DFT results

CuC2N3 (#63), Pd(Cu) defect, 1-in-6 replacement; GW (G₀W₀@r2SCAN) (remark: doubtful); calculated widest gap near the Fermi level: 1.496 eV
Mn2RaO3 (#12), V(Mn)^× defect, 36-atom supercell, elemental reference states; PBEsol; formation energy: -0.3 eV
Sc2Ga3AlN6 (P2/m), neutral Ga vacancy (site 2 of 2), 24-atom cell; revTPSS (remark: doubtful: the moment doesn't fit the electron count, so bands are partly filled on this k-mesh); net spin moment of the cell: 2.649 μB; largest spin moment on one atom: 0.276 μB
Ru4Nb3Ta (#123); r2SCAN; volume: 16 Å³ per atom